Calculated properties

rev-vdW-DF2 on r²SCAN+rVV10 geometries gives the reaction Mg-O + H2O → Mg-OH + H-O of one molecule with one Mg-O bond in non-crystalline MgSiO<sub>3</sub> (at the bond with the most stable TS found) (remark: barely checked against measurements; a learned potential made the glass; probably about 0.2 eV too low, to judge by coupled cluster on molecules; the search is unsure in glasses with a metal; the molecule may have easier ways to react; the attacked bond doesn't fully break; includes the molecule's move from another atom, where it may react more easily) an activation barrier (from the molecule's lowest state beside the bond) of 0.50 eV.
r²SCAN+rVV10 predicts that germanium at the antimony position in gallium antimonide-I has a Bader charge of the Ge atom (defect charge -1) of -0.36 e.
PBEsol gives randomly placed Si atoms on Al sites in Al (space group Fm-3m) (2.9 per 100 lattice sites) a root-mean-square displacement of the atoms from their lattice sites of 0.02 Å and a largest principal strain against the perfect crystal at equal volume (in any cell, uncertain by up to 2 points) of 1.7 %.
transition-state theory on rev-vdW-DF2//r²SCAN+rVV10 gives the reaction Ru(tmm)(CO)3 → Ru(tmm)(CO)2* + CO (Ru(tmm)(CO)3 = tricarbonyl(trimethylenemethane)ruthenium) at a full inhibitor layer of 1,3-dimethylimidazol-2-ylidene (bound by IMe + H* → C5H9N2*; 0.7 per nm²) on amorphous SiO2 with 4.1 OH per nm² (1.45 nm² cell, gas at 10 Pa) (remark: not checked against measurements; from a constrained structure, not a true saddle; one patch of a glass that a learned potential made; the slab has a lower form; with estimated vibrations) a log10 of the net rate per site in s⁻¹, ignoring competing reactions (150 °C) of -14.4, a log10 of the net rate per site in s⁻¹, ignoring competing reactions (250 °C) of -12.0 and a log10 of the net rate per site in s⁻¹, ignoring competing reactions (350 °C) of -10.3.
r²SCAN with HSE06 band edges + a hydrogenic model with r²SCAN's band mass predicts that chlorine at the oxygen position in zinc orthostannate (space group P4<sub>1</sub>22) (occupying Wyckoff position 8d, a site with 3 Zn and 1 Sn contacts averaging 2.04 Å) (remark: the host's gap may be too narrow; this method missed its lab check) has a transition level above valence band (+1/0) of 3.24 eV and a transition level below conduction band (+1/0) of 0.03 eV.
r²SCAN gives a Ga atom (neighbours O at 1.89, 1.90, 1.91, 1.95 and 1.99 Å; nearest metal Ga at 2.85 Å; 4.05 Å from the defect) at an O vacancy (charge +1; the missing O was bonded to 3 Ga; nearest metals Ga at 1.7 Å, Ga at 1.7 Å, Ga at 2.5 Å, Ga at 3.1 Å and Ga at 3.1 Å) in amorphous Ga<sub>2</sub>O<sub>3</sub> (a-Ga<sub>2</sub>O<sub>3</sub>) (remark: not checked against measurements; a learned potential made the glass; this method's Ga and In couplings were 30 to 70% too small in two measured radicals; the isotropic part lacks core polarization; this form is never the stable one in HSE06) an isotropic ⁶⁹Ga hyperfine coupling of 55.1 MHz, a principal ⁶⁹Ga hyperfine value (smallest in size) of 53.1 MHz, a principal ⁶⁹Ga hyperfine value (middle in size) of 53.4 MHz and a principal ⁶⁹Ga hyperfine value (largest in size) of 58.8 MHz.
r²SCAN predicts that a Ga atom (bonded to 4 O; to 5 O without the defect; 3.71 Å from the defect) at an O vacancy holding two H (charge 0; as two H on metals; the missing O was bonded to 3 In and 1 Ga; nearest metals Ga at 1.9 Å, In at 2.3 Å, In at 2.4 Å, In at 2.8 Å and In at 3.6 Å) in InGaZnO<sub>4</sub> in a low-density amorphous state at 5.53 g/cm³ (remark: such values missed their lab check; a learned potential made the glass; includes a lasting rearrangement of the glass) has a quadrupole coupling C_Q of ⁷¹Ga of 14.5 MHz and a field-gradient asymmetry η of 0.64.
harmonic transition-state theory on RPBE//rev-vdW-DF2 predicts that Mo(C<sub>2</sub>H<sub>4</sub>)F<sub>5</sub>* → MoF<sub>5</sub>* + C<sub>2</sub>H<sub>4</sub>* on Mo(110) has a log10 of the forward rate constant in s⁻¹ (200 °C) of 12.9, a log10 of the forward rate constant in s⁻¹ (300 °C) of 12.9, a log10 of the forward rate constant in s⁻¹ (400 °C) of 12.9 and a log10 of the backward rate constant in s⁻¹ (300 °C, per site at unit coverages) of -1.2.
RPBE//r²SCAN+rVV10 predicts that the etch step (*Si)2(*SiH)SiH + HF(g) + HF(g) → (*Si)2(*SiH)SiF + HF(g) + H2(g) (HF replacing H, with a second HF as the proton's relay) on Si(100)-(2×1):H with one H on each dimer atom (surface area of 1.18 nm² per cell) (remark: r2SCAN+rVV10 missed its lab check on barriers) has an activation barrier (from the adsorbed state) of 1.20 eV, a transition-state energy (relative to the separated reactants) of 1.18 eV and a reverse barrier (from the adsorbed products) of 2.06 eV.
transition-state theory on rev-vdW-DF2//r²SCAN+rVV10 gives the reaction toluidine → C7H8N* + H* (by N-H scission; toluidine = p-toluidine) on bare Ru(0001) surface (supercell area 1.01 nm², p<sub>gas</sub> = 10 Pa) (remark: this method missed its lab check on sticking probabilities; with estimated vibrations) a log10 of the rate constant of the reaction from the adsorbed state in s⁻¹ (250 °C) of 6.2.
r²SCAN+rVV10 gives a cluster of 6 In atoms on the bare TiN(100) surface (most stable cluster geometry obtained, surface reaction not included) (remark: this method missed its lab check; a larger cell may hold a lower, longer shape) a binding energy per atom against isolated adatoms (positive if bound) of 0.57 eV, an energy to detach one atom as an isolated adatom of 0.47 eV, a binding energy per atom against free atoms (positive if bound) of 2.49 eV, an energy to split into adsorbed clusters of 4 and 2 atoms of 0.08 eV and an energy to split into adsorbed clusters of 3 and 3 atoms of 0.52 eV.
r²SCAN+rVV10 predicts that a freestanding (-101)-oriented monoclinic Hf<sub>0.5</sub>Zr<sub>0.5</sub>O<sub>2</sub> (P21/c) thin film with a thickness of 8 cation layers (Hf and Zr occupying alternate planes, -3% equibiaxial strain, adsorbate-free) (remark: not checked against measurements) has a mean cation Bader charge in cation layer 1 (counted from the surface, mean of both faces) of 2.60 e, a mean cation Bader charge in cation layer 2 (counted from the surface, mean of both faces) of 2.66 e, a mean cation Bader charge in cation layer 3 (counted from the surface, mean of both faces) of 2.65 e and a mean cation Bader charge in cation layer 4 (counted from the surface, mean of both faces) of 2.66 e.
scalar-relativistic MP2 gives the Be–B pair (neutral atoms, isolated) (lowest-lying state found, measured from the free-atom dissociation limit) (remark: not checked against measurements) an interaction energy (0.6 Å apart) of 47.36 eV, an interaction energy (0.7 Å apart) of 32.20 eV, an interaction energy (0.8 Å apart) of 22.65 eV, an interaction energy (0.9 Å apart) of 15.81 eV, an interaction energy (1 Å apart) of 10.71 eV and an interaction energy (1.1 Å apart) of 6.940 eV.
HSE06 + transition-state theory with a kT/h prefactor predicts that an N vacancy near the interface of Si3N4 on the polar faces of GaN (1.2 Å into the amorphous Si3N4 from interface 1, the Ga face, (0001), of GaN against Si3N4, total charge +2, reaction: H in the N vacancy → the vacancy + H on a nearby anion) (remark: one path at one site in one model; a higher saddle may be missing; more than one step, with one saddle converged; the products have a lower arrangement; not checked against measurements) has a log10 of the zero-point-corrected reverse rate per second (at 125 °C) of -17.5 and a log10 of the zero-point-corrected reverse rate per second (at 400 °C) of -4.8.
LAK predicts that tetragonal pentavanadium trisilicide (r2SCAN-relaxed structure) has a product ρλ of resistivity and mean free path (constant mean free path, along a) of 28.6 ×10⁻¹⁶ Ω m², a product ρλ of resistivity and mean free path (constant mean free path, along c) of 25.3 ×10⁻¹⁶ Ω m² and a product ρλ of resistivity and mean free path (constant mean free path, from the conductivity's mean over directions) of 27.4 ×10⁻¹⁶ Ω m².
r²SCAN predicts that a Ga atom (bonded to 4 O; 2.61 Å from the defect) at an O vacancy holding two H (charge 0; as two H on metals; the missing O was bonded to 3 In and 1 Ga; nearest metals Ga at 1.9 Å, In at 2.3 Å, In at 2.3 Å, In at 2.4 Å and In at 3.5 Å) in non-crystalline In–Ga–Zn oxide with [In]:[Ga]:[Zn] = 5:1:3 (remark: such values missed their lab check; a learned potential made the glass) has a quadrupole coupling C_Q of ⁷¹Ga of 15.4 MHz and a field-gradient asymmetry η of 0.13.